{"compound": "Ca2SnI6", "space_group": "P-31m", "method": "r²SCAN+rVV10", "1L electron affinity [eV]": 2.81, "layer thickness d (between outermost atomic centres) [Å]": 3.58, "strain ε of the layer when freed from the bulk [%]": 0.0, "interlayer d-spacing of the bulk [Å]": 6.96, "shortest interatomic distance between layers [Å]": 4.22}
{"compound": "PdPTe", "space_group": "Pbcn", "method": "r²SCAN+rVV10", "1L electron affinity [eV]": 4.45, "layer thickness d (between outermost atomic centres) [Å]": 4.56, "interlayer d-spacing of the bulk [Å]": 7.09, "shortest interatomic distance between layers [Å]": 3.53}
{"compound": "GeOSe", "space_group": "P2_1/c", "method": "r²SCAN+rVV10", "1L electron affinity [eV]": 3.46, "layer thickness d (between outermost atomic centres) [Å]": 4.90, "interlayer d-spacing of the bulk [Å]": 7.33, "shortest interatomic distance between layers [Å]": 3.52}
{"compound": "MoTe2", "space_group": "P-6m2", "method": "r²SCAN+rVV10", "1L electron affinity [eV]": 3.90, "layer thickness d (between outermost atomic centres) [Å]": 3.59, "strain ε of the layer when freed from the bulk [%]": -0.2, "interlayer d-spacing of the bulk [Å]": 7.18, "shortest interatomic distance between layers [Å]": 4.08}
{"compound": "ZnSbO2Br", "space_group": "P21/m", "method": "r²SCAN+rVV10", "1L electron affinity [eV]": 3.77, "layer thickness d (between outermost atomic centres) [Å]": 6.03, "interlayer d-spacing of the bulk [Å]": 6.64, "shortest interatomic distance between layers [Å]": 3.39}
{"compound": "SnSeS", "space_group": "Pmn2_1", "method": "r²SCAN+rVV10", "1L electron affinity [eV]": 5.20, "layer thickness d (between outermost atomic centres) [Å]": 3.20, "strain ε of the layer when freed from the bulk [%]": -0.2, "interlayer d-spacing of the bulk [Å]": 6.13, "shortest interatomic distance between layers [Å]": 3.68}
{"compound": "SnTe2S6", "space_group": "C2/m", "method": "r²SCAN+rVV10", "1L electron affinity [eV]": 5.02, "layer thickness d (between outermost atomic centres) [Å]": 3.12, "interlayer d-spacing of the bulk [Å]": 5.90, "shortest interatomic distance between layers [Å]": 3.57}
{"compound": "FePd2O6", "space_group": "P-31m", "method": "r²SCAN+rVV10", "1L electron affinity [eV]": 6.83, "layer thickness d (between outermost atomic centres) [Å]": 2.03, "strain ε of the layer when freed from the bulk [%]": -0.3, "interlayer d-spacing of the bulk [Å]": 4.24, "shortest interatomic distance between layers [Å]": 2.83}
{"compound": "CaSeO3", "space_group": "P21/c", "method": "r²SCAN+rVV10", "1L electron affinity [eV]": 1.21, "layer thickness d (between outermost atomic centres) [Å]": 3.93, "strain ε of the layer when freed from the bulk [%]": 0.0, "interlayer d-spacing of the bulk [Å]": 6.17, "shortest interatomic distance between layers [Å]": 2.99}
{"compound": "Fe7Sb10O18Br8", "space_group": "P-1", "method": "r²SCAN+U+rVV10", "1L electron affinity [eV]": 3.25, "net moment μ_net of the free-standing layer [μB per formula unit]": 12, "layer thickness d (between outermost atomic centres) [Å]": 5.70, "interlayer d-spacing of the bulk [Å]": 7.65, "shortest interatomic distance between layers [Å]": 3.56}
{"compound": "ZrOF2", "space_group": "Pca21", "method": "r²SCAN+rVV10", "1L electron affinity [eV]": 3.41, "layer thickness d (between outermost atomic centres) [Å]": 5.03, "strain ε of the layer when freed from the bulk [%]": 0.0, "interlayer d-spacing of the bulk [Å]": 7.44, "shortest interatomic distance between layers [Å]": 2.78}
{"compound": "LaHI2", "space_group": "R3m", "method": "r²SCAN+rVV10", "1L electron affinity [eV]": 3.25, "layer thickness d (between outermost atomic centres) [Å]": 4.36, "strain ε of the layer when freed from the bulk [%]": 0.0, "interlayer d-spacing of the bulk [Å]": 7.79, "shortest interatomic distance between layers [Å]": 4.20}
{"compound": "AsSe2", "space_group": "C2/m", "method": "r²SCAN+rVV10", "1L electron affinity [eV]": 4.11, "layer thickness d (between outermost atomic centres) [Å]": 3.08, "interlayer d-spacing of the bulk [Å]": 4.94, "shortest interatomic distance between layers [Å]": 3.30}
{"compound": "SbOF3", "space_group": "P-1", "method": "r²SCAN+rVV10", "1L electron affinity [eV]": 6.06, "layer thickness d (between outermost atomic centres) [Å]": 4.37, "interlayer d-spacing of the bulk [Å]": 4.77, "shortest interatomic distance between layers [Å]": 2.67}
{"compound": "TaS2Br2", "space_group": "P-1", "method": "r²SCAN+rVV10", "1L electron affinity [eV]": 3.76, "layer thickness d (between outermost atomic centres) [Å]": 4.07, "strain ε of the layer when freed from the bulk [%]": 0.0, "interlayer d-spacing of the bulk [Å]": 6.54, "shortest interatomic distance between layers [Å]": 3.62}
{"compound": "RhIrBr6", "space_group": "C2", "method": "r²SCAN+rVV10", "1L electron affinity [eV]": 4.52, "layer thickness d (between outermost atomic centres) [Å]": 2.80, "strain ε of the layer when freed from the bulk [%]": 0.0, "interlayer d-spacing of the bulk [Å]": 6.01, "shortest interatomic distance between layers [Å]": 3.76}
{"compound": "HAsTeO5", "space_group": "P2_1/c", "method": "r²SCAN+rVV10", "1L electron affinity [eV]": 3.83, "layer thickness d (between outermost atomic centres) [Å]": 6.10, "interlayer d-spacing of the bulk [Å]": 6.92, "shortest interatomic distance between layers [Å]": 2.77}
{"compound": "SrSb2O4", "space_group": "C2/m", "method": "r²SCAN+rVV10", "1L electron affinity [eV]": 1.93, "layer thickness d (between outermost atomic centres) [Å]": 6.23, "interlayer d-spacing of the bulk [Å]": 9.59, "shortest interatomic distance between layers [Å]": 3.67}
{"compound": "Sr2MgI6", "space_group": "C2/m", "method": "r²SCAN+rVV10", "1L electron affinity [eV]": 2.69, "layer thickness d (between outermost atomic centres) [Å]": 3.78, "interlayer d-spacing of the bulk [Å]": 7.02, "shortest interatomic distance between layers [Å]": 4.22}
{"compound": "V2MoTe6", "space_group": "C2/m", "method": "r²SCAN+rVV10", "1L electron affinity [eV]": 4.75, "layer thickness d (between outermost atomic centres) [Å]": 3.73, "interlayer d-spacing of the bulk [Å]": 7.02, "shortest interatomic distance between layers [Å]": 3.94}
{"compound": "Yb(NO3)3", "space_group": "P2_1/c", "method": "r²SCAN+rVV10", "1L electron affinity [eV]": 7.70, "layer thickness d (between outermost atomic centres) [Å]": 9.50, "interlayer d-spacing of the bulk [Å]": 10.82, "shortest interatomic distance between layers [Å]": 2.89}
{"compound": "KH2At", "space_group": "P2_1/m", "method": "r²SCAN+rVV10", "remark": "The exfoliation energy lies outside the usual range, so it may be wrong", "1L electron affinity [eV]": 1.48, "layer thickness d (between outermost atomic centres) [Å]": 9.25, "interlayer d-spacing of the bulk [Å]": 9.40, "shortest interatomic distance between layers [Å]": 2.48}
{"compound": "AuI", "space_group": "P4_2/ncm", "method": "r²SCAN+rVV10", "1L electron affinity [eV]": 3.01, "layer thickness d (between outermost atomic centres) [Å]": 4.38, "interlayer d-spacing of the bulk [Å]": 7.07, "shortest interatomic distance between layers [Å]": 4.07}
{"compound": "UIBrF", "space_group": "R3m", "method": "r²SCAN+rVV10", "1L electron affinity [eV]": 3.62, "net moment μ_net of the free-standing layer [μB per formula unit]": 3, "layer thickness d (between outermost atomic centres) [Å]": 4.15, "strain ε of the layer when freed from the bulk [%]": 0.0, "interlayer d-spacing of the bulk [Å]": 7.39, "shortest interatomic distance between layers [Å]": 4.06}
{"compound": "AlPoCl", "space_group": "Pnnm", "method": "r²SCAN+rVV10", "1L electron affinity [eV]": 3.35, "layer thickness d (between outermost atomic centres) [Å]": 5.34, "interlayer d-spacing of the bulk [Å]": 7.35, "shortest interatomic distance between layers [Å]": 3.55}
{"compound": "UB2O6", "space_group": "C2/c", "method": "r²SCAN+rVV10", "1L electron affinity [eV]": 5.34, "layer thickness d (between outermost atomic centres) [Å]": 3.52, "strain ε of the layer when freed from the bulk [%]": 0.9, "interlayer d-spacing of the bulk [Å]": 4.29, "shortest interatomic distance between layers [Å]": 2.61}
{"compound": "Mn3PSe8", "space_group": "R-3m", "method": "r²SCAN+rVV10", "1L electron affinity [eV]": 5.31, "net moment μ_net of the free-standing layer [μB per formula unit]": 8.01, "layer thickness d (between outermost atomic centres) [Å]": 2.81, "strain ε of the layer when freed from the bulk [%]": -0.3, "interlayer d-spacing of the bulk [Å]": 5.96, "shortest interatomic distance between layers [Å]": 3.78}
{"compound": "MnS2", "space_group": "R-3m", "method": "r²SCAN+rVV10", "1L electron affinity [eV]": 5.44, "net moment μ_net of the free-standing layer [μB per formula unit]": 3, "layer thickness d (between outermost atomic centres) [Å]": 2.62, "strain ε of the layer when freed from the bulk [%]": -0.2, "interlayer d-spacing of the bulk [Å]": 5.68, "shortest interatomic distance between layers [Å]": 3.59}
{"compound": "ThTe2I2", "space_group": "C2/m", "method": "r²SCAN+rVV10", "1L electron affinity [eV]": 3.99, "layer thickness d (between outermost atomic centres) [Å]": 4.94, "interlayer d-spacing of the bulk [Å]": 7.26, "shortest interatomic distance between layers [Å]": 3.69}
{"compound": "Ca2PoI2", "space_group": "P-3m1", "method": "r²SCAN+rVV10", "1L electron affinity [eV]": 3.17, "layer thickness d (between outermost atomic centres) [Å]": 7.29, "strain ε of the layer when freed from the bulk [%]": 0.0, "interlayer d-spacing of the bulk [Å]": 10.71, "shortest interatomic distance between layers [Å]": 4.32}
{"compound": "TlGeF3", "space_group": "P21/m", "method": "r²SCAN+rVV10", "1L electron affinity [eV]": 1.79, "layer thickness d (between outermost atomic centres) [Å]": 4.91, "interlayer d-spacing of the bulk [Å]": 6.76, "shortest interatomic distance between layers [Å]": 3.32}
{"compound": "PtBr2", "space_group": "P21/c", "method": "r²SCAN+rVV10", "1L electron affinity [eV]": 4.28, "layer thickness d (between outermost atomic centres) [Å]": 5.58, "interlayer d-spacing of the bulk [Å]": 5.89, "shortest interatomic distance between layers [Å]": 3.50}